compound & space group & system & method & remark & result \\
\hline
interstitial O in amorphous InGaZnO4 & - & at a site where it rests at charge 0 as a peroxide ion, with O bonded to In at 2.12 Å, In at 2.16 Å, and O bonded to In at 2.11 Å, Fermi level at the conduction band minimum, against ½O2 & r2SCAN & a learned potential made the glass; not checked against measurements, and a related check on crystals missed; a single hole may be bound too weakly; one site in one model & defect formation energy E^f[X^q] for q = -1 -0.26 eV \\
alpha-quartz SiO$_{2}$ & - & Tc replacing Si, q = +2, S = 1/2, approximately C2 symmetry & HSE06 & - & total net spin on oxygen atoms 0.33 electrons; total net spin on silicon atoms 0.01 electrons; total net spin on technetium atoms 0.66 electrons \\
m-ZrO$_{2}$ & - & Rh replacing Zr, spin-polarized, total moment 3 μB at charge state +2 and 2 μB at charge state +1 & HSE06 & the same atoms are lower as another defect; from an extrapolated curve; such values missed their lab check & E(q = +2, R$_{eq}$ of q = +1) − E(q = +2, R$_{eq}$ of q = +2) 0.99 eV; S (q = +2, from the q = +1 geometry) 25 \\
an extra Rh atom in amorphous Si3N4 & - & charge +1, mean over cells & r2SCAN & a learned potential made the glass; the guest binds to a flaw of the glass in some cells & Bader charge of Rh in the initial state of the migration 0.22 e; net spin moment at the initial site of the migration path 0 μ_B; Rh nearest-neighbor distance before migration 2.03 Å; deformation energy of the glass, initial site of the hop 1.95 eV \\
amorphous Al$_{2}$O$_{3}$ with a surface OH density of 7.2 nm⁻² & - & band of the bend of OH bonded to two Al (the 2nd highest in wavenumber of 6 such; one mode per cell), simulation cell of 1.1 nm² & PBEsol & not checked against measurements; one small patch, and a learned potential made the glass; rough, from few k-points & IR intensity per cell summed over both in-plane directions 200 km/mol \\
amorphous Al2O3 on amorphous In3GaZn2O8 & - & O atom (bonded to 1 H at 1.00 Å and 2 Al at 1.80 to 1.83 Å; bonded to the added H; 2.0 Å into the amorphous Al2O3 from the interface) at an O vacancy with added 2 H (charge +4; 0.3 Å into the amorphous In3GaZn2O8 from the interface) in a stack & PBEsol ΔSCF on HSE06 geometries & atoms' shifts narrowly missed their lab check; one small model of the interface; includes a wider rearrangement of the stack; the passivant doesn't stay bonded at the defect; a lower structure may be missing; includes this model's interface dipole & O 1s CLS vs. mean BE inside defect-free a-In$_{3}$GaZn$_{2}$O$_{8}$ 3.08 eV; initial-state part of ΔE$_{B}$(O 1s) w.r.t. the mean E$_{B}$ of interior sites in amorphous In$_{3}$GaZn$_{2}$O$_{8}$ with the defect absent 1.31 eV; ΔBE(O 1s), final-state component, w.r.t. avg. BE inside defect-free a-In$_{3}$GaZn$_{2}$O$_{8}$ 1.77 eV \\
perovskite-type SrHfO$_{3}$ with 2 Nb on the Hf sublattice and 1 vacancy on the Sr sublattice per 8 formula units & - & lowest-energy configuration found, zero stress, space group P1 & r2SCAN+rVV10 & not checked against measurements & maximum O displacement from the ideal position 0.45 Å \\
Al(C$_{2}$H$_{5}$)Br$_{2}$ adspecies on the Al termination of Al$_{3}$Ti(110) & - & - & optB88-vdW//rev-vdW-DF2 & the same calculation in rev-vdW-DF2 missed its lab check; some starts fell apart, so it may be short-lived & surface binding energy of the adsorbate, E$_{b}$ (negative if bound) -1.92 eV; energy of formation from Al(s), HBr(g), CH$_{4}$(g) and H$_{2}$(g) -2.91 eV \\
P21/c HfO$_{2}$ with 3.12% of the cations replaced by Co, charge-balanced by O vacancies at 1.56% site concentration & - & 0 GPa, Hf$_{31}$CoO$_{63}$ quasirandom supercell, single configuration & r2SCAN+rVV10 & not checked against measurements & average ion-clamped dielectric constant ε$_{∞}$ 4.57 \\
amorphous In-Ga-Zn oxide (In:Ga:Zn = 1:4:1) & - & Ga atom (neighbours O at 1.86, 1.86 and 1.88 Å; H at 1.60 Å; nearest metal Ga at 3.02 Å; 1.6 Å from the defect) at an O vacancy holding two H (charge 0; as two H on metals; the missing O was bonded to 3 Ga; nearest metals Ga at 1.8 Å, Ga at 2.0 Å, Ga at 2.4 Å, Ga at 2.8 Å and Zn at 3.2 Å) & LAK ΔSCF on r2SCAN geometries & not checked against measurements; a learned potential made the glass & Ga 2p binding energy relative to the average for gallium in the defect-free film -0.02 eV \\
monoclinic HfO$_{2}$ & - & N–Zr defect pair (N$_\text{i}$–Zr$_\text{Hf}$), q = +1, point group C1 & RPBE at r2SCAN's lattice & - & mean N–O distance (defect N to 2 O neighbours) 1.493 Å \\
bond cleavage in adsorbed MoCl$_{2}$ yielding MoCl* + Cl* on the Mo/Si termination of tetragonal MoSi$_{2}$(110) & - & - & harmonic transition-state theory on RPBE//rev-vdW-DF2 & - & log10 of the forward rate constant in s⁻¹ at 200 °C 5.8; log10 of the forward rate constant in s⁻¹ at 300 °C 7.0; log10 of the forward rate constant in s⁻¹ at 400 °C 7.9; log10(k$_{rev}$/s⁻¹) at 300 °C, per site at unit coverages 9.6 \\
reaction Ir(C2H4)2(Cp)* → Ir(cyclo[CCHCHCHCH])(C2H4)2* + H* on Ir(111) & - & - & harmonic transition-state theory on r2SCAN+rVV10//rev-vdW-DF2 & the same calculation in rev-vdW-DF2 missed its lab check on barriers; the barrier may be too low, as DFT didn't follow the whole path; no saddle, as the path falls straight to the products & log10 of the forward rate constant in s⁻¹ at 200 °C 12.8; log10 of the forward rate constant in s⁻¹ at 300 °C 12.9; log10 of the forward rate constant in s⁻¹ at 400 °C 13.0; log10(k$_{rev}$/s⁻¹) at 300 °C, per site at unit coverages -13.7; reactive sticking coefficient at 300 °C (log10) 0.0 \\
AlRu & Pm-3m & Al randomly substituted for Ru, concentration 24% on the ruthenium sublattice, 11.8 per 100 sites overall & r2SCAN on PBEsol geometries & - & density of states at the Fermi level 0.31 states/(eV atom) \\
AlN & - & vacancy–O defect pair (V$_\text{N}$–O$_\text{N}$), charge +1, spin 1/2, about Cs symmetry, nucleus: N with 4 Al at 1.88 to 1.90 Å, 3.56 Å from the atom with the most spin, mean of 2 alike & r2SCAN on HSE06 geometries & in a test radical the isotropic part was over 25% off the all-electron value & isotropic hyperfine parameter A$_{iso}$ of ¹⁴N 12.4 MHz; b(¹⁴N) in A∥ = a + 2b 1.40 MHz \\
gas-phase dissociative electron attachment e⁻ + GaMeBr2 → GaMeBr⁻ + Br & - & - & PBE0-D3(BJ)//ωB97X-D3(BJ) & not checked against measurements & thermochemical reaction threshold ΔE(0 K) 1.88 eV \\
a-InGaZnO (In:Ga:Zn = 4:2:3) & - & O atom (bonded to 3 In and 1 Zn at 1.94 to 2.35 Å), quenched structure 6, no defects & HSE06 on r2SCAN geometries & such values missed their lab check; a learned potential made the glass & ¹⁷O quadrupole coupling C_Q (eQV_zz/h) 1.07 MHz \\
3C-SiC & F-43m & La replacing C, 1E20 defects/cm3 of charge +3, La relaxes away from the ideal site, phonon scattering by carriers not included & r2SCAN + T-matrix and Boltzmann transport & this method missed its lab check on dopants that give free carriers; the defect's scattering is probably a little low; may not be converged in the phonon mesh & lattice thermal conductivity at 300 K with defect scattering from force-constant changes only 197 W m⁻¹ K⁻¹ \\
gas-phase dissociation InMe3(py) → InMe2(py) + CH3 & - & py: pyridine & B2GP-PLYP-D3(BJ)//ωB97X-D3(BJ) & not checked against measurements & BDE at 0 K 2.77 eV \\
clean Si(100)-p(2×2) with buckled dimers & - & surface Si atom (bonded to 3 Si; 0.7 Å below the surface's top heavy atom; one of 4 alike) & r2SCAN ΔSCF on r2SCAN+rVV10 geometries & less sure, as electrons probably drifted into a level that the hole pulls down & Si 2p3/2 CEBE (vs. vacuum, calibrated to one measured line) 104.46 eV; silicon 2p3/2 core-electron binding energy shift (ΔCEBE) from the same level in the substrate 0.21 eV; final-state contribution to the Si 2p3/2 core-level shift relative to the substrate peak -0.33 eV \\
Rh substitutional at the Mo site of freestanding single-layer 2H-MoSe$_{2}$ & - & - & HSE06 & such sites, shapes and spins missed their lab check & Q$_{B}$(Rh) at q = 0 0.12 e; shortest Rh–Se bond length, charge state -1 2.45 Å; Q$_{B}$(Rh) at q = -1 0.14 e; shortest Rh–Se bond length, charge state -2 2.39 Å; Q$_{B}$(Rh) at q = -2 0.11 e \\
gaseous MoI3 & - & - & ωB97M-V//PBE0-D3(BJ) & - & energy of the broken-symmetry doublet relative to the quartet 65.8 kJ/mol \\
H-covered Si(001)-2×1 & - & reaction GeH4(g) + H* → GeH3* + H2(g) (exchange with a surface group; the molecule's Ge atom gives one of its own H atoms to the leaving group, and takes the surface's) at a surface Ge atom next to Si, 2.36 nm² cell & rev-vdW-DF2//r2SCAN+rVV10 & not checked against measurements & E$_{a}$ from the adsorbed state 1.94 eV; transition state energy with respect to the isolated reactants 1.75 eV; E$_{b}$,rev referenced to the adsorbed products 2.25 eV; overall energy barrier including desorption (largest rise from any state to a later one) 1.94 eV \\
Ge(OEt)4 adsorbed on bare Cu(111) & - & adsorbed without dissociation, 0.67/nm² & vdW-DF2 & the same calculation in r2SCAN+rVV10 missed its lab check; at best metastable, as a reacted form is lower in r2SCAN+rVV10 & adsorption energy, negative when adsorption is favourable -0.89 eV \\
bare TiN(100) & - & reaction [C4H9S]* + Mo(PhEt)2 → [C4H9S]Mo(PhEt)* + PhEt (Mo(PhEt)2 = bis(ethylbenzene)molybdenum) at a full inhibitor layer of butanethiol (bound by BuSH → C4H9S* + ½ H2; 5.6 per nm²), less one molecule per cell,, 1.78 nm² cell, gas at 10 Pa & transition-state theory on optB88-vdW//r2SCAN+rVV10 & not checked against measurements; from a constrained structure, not a true saddle; its electronic state is in doubt; the reference layer relaxed to a lower form; with estimated vibrations & Arrhenius activation energy E$_{a}$ with the adsorbed state as initial state, T = 250 °C 3.46 eV; log10 of the rate constant from the adsorbed state in s⁻¹ at 250 °C -20.6 \\
reaction in water in which HF, acting with H$_{3}$PO$_{4}$, cleaves the Si–O bond of a Si(OSiH$_{3}$)$_{3}$-OH cluster used to model SiO$_{2}$ & - & associative mechanism, 3 additional explicit waters, preformed etchant complex at 1 mol/L & r2SCAN-D4/SMD//B3LYP-D4 & this method missed its lab check & Gibbs energy of activation at 25 °C taken as the largest increase from the reactants or any preceding minimum 47.3 kJ/mol; lg(k/s⁻¹) per bond from Eyring theory at 25 °C and c(preassociated etchant) = 1 mol/L 4.5 \\
a-InGaZnO (In:Ga:Zn = 4:1:1) & - & hydroxyl's O at interstitial H (charge -1; with two electrons trapped on metals) & r2SCAN ΔSCF & a learned potential made the glass; some sites may ionize in a larger cell; some sites aren't minima in HSE06; some sites include a lasting rearrangement of the glass; most sites are probably less stable than at charge +1 & 1σ of the O 1s CLS (N = 16 sites) 0.46 eV \\
appearance of Br⁺ from gaseous AlHBr under electron impact (co-products: AlH + 2 e⁻) & - & - & ωB97M-V//ωB97X-D3(BJ) & not checked against measurements & thermochemical reaction threshold ΔE(0 K) 14.48 eV \\
gaseous Cu2(C10H21N2)2 (C10H21N2 has SMILES CCC(C)N=C(C)[N-]C(C)CC) & - & from the crystal with space group C2/c, 2 formula units per primitive cell, an ordered model of a disordered crystal & rev-vdW-DF2 & - & μ 0.00 D; average Cu–N bond length 1.878 Å; mean bridged Cu-Cu distance 2.411 Å \\
a 4-atom Rh cluster on bare TiC(100) & - & lowest form found, unreacted with the surface & PBEsol & the same calculation in r2SCAN+rVV10 missed its lab check; rests on an intact structure that is metastable against reacting with the surface & −E$_{form}$ per atom of the adsorbed cluster, relative to isolated adatoms (positive = stable) 0.60 eV; dissociation energy for loss of one atom as an isolated adatom 0.95 eV; formation energy per atom relative to the bulk metal 1.01 eV; per-atom atomisation energy of the adsorbed cluster into gas-phase atoms, leaving the clean slab 5.67 eV; ΔE of fission into supported clusters of size 2 and 2 0.79 eV \\
vacant O site near the boundary between non-crystalline Al$_{2}$O$_{3}$ and non-crystalline InGaZnO$_{4}$ & - & within non-crystalline InGaZnO$_{4}$, 1.5 Å from interface no. 1 & r2SCAN & one site in one model; one charge is only metastable; the glass itself may hold the carrier; a nearby site is lower; a lower state of another sort isn't counted; the carrier is trapped on other atoms nearby; a lower structure may be missing; the same calculation in HSE06 missed its lab check & ε(+2/+1) − E$_{VBM}$, a-InGaZnO$_{4}$ 1.81 eV; ε(+2/0) − E$_{VBM}$, a-InGaZnO$_{4}$ 1.73 eV \\
Rh(111) with adsorbed H$_{2}$S and no other surface species or termination layer & - & adsorbed without dissociation, 1.01/nm² & rev-vdW-DF2 & the same calculation in r2SCAN+rVV10 missed its lab check; at best metastable, as a reacted form is lower in r2SCAN+rVV10 & adsorption energy, negative when adsorption is favourable -1.03 eV \\